DFT results

Calculations on HfTiN2 (C2) with MS2 yield an average DOS within approximately ±0.4 eV of the Fermi level of 0.375 states/eV per atom. Calculations on rhombohedral lutetium indium gallium oxide Lu<sub>2</sub>InGaO<sub>6</sub> (R3, rhombohedral) with DFT-PBEsol (remark: without LO-TO splitting) yield a highest Γ-point phonon frequency of 611 1/cm.